PBEsol gives GB diffusion of H in bcc W (along the Σ5(210)[001] STGB) (remark: the same calculation in r2SCAN missed its lab check) a solute segregation energy from the preferred site in bulk tungsten (negative for binding) of -1.05 eV.